Task: estimate the r²SCAN+rVV10 result for a silicon dangling bond back-bonded to one oxygen and two germanium atoms near the interface of HfO2/SiO2 on Si0.75Ge0.25(001) biaxially strained to match silicon (0.4 Å into the Si0.75Ge0.25 from interface 4, the lower (001) face of Si0.75Ge0.25 against SiO2, total charge 0, reaction: among the atoms of Si• + H2S, a step that breaks Hf-S and forms Si-S and Hf-H) (remark: one path at one site in one model; a more direct path may be much lower; not checked against measurements).
Answer: transition-state energy, ETS, with the bare neutral dangling bond and H2S in the gas phase as the energy zero -0.34 eV